Calculated properties

According to DFT (PBEsol), the point defect Va$_\text{Ta}^{0}$ (site 2 of 2) in Ta$_3$VO$_8$ in Cmmm, No. 65 (24-atom simulation cell) has a density of states N(E) averaged over approximately E$_F$ ± 0.4 eV of 0.262 states/eV per atom, a near-E$_F$ spin polarization of 79.29 %, a M$_{tot}$ per cell of 2.994 μB and a max. atomic spin moment m$_s$ of 0.931 μB.
At the DFT (PBEsol) level, K$_2$B$_2$ZrO$_6$ in R-3m, No. 166 shows a calculated band gap E$_g$ of 3.46 eV.
At the r2SCAN+SOC level, the point defect Se$_\text{N}$ (site 1 of 3) in Ti$_6$CN$_5$ in P-1, No. 2 (1/10 substitution) shows a density of states N(E) averaged over approximately E$_F$ ± 0.4 eV of 0.402 states/eV per atom.
At the DFT (r2SCAN) level, Bi$_2$SeSI$_2$ in Pmc2$_1$, No. 26 shows an atomic volume of 34.1 Å³/atom.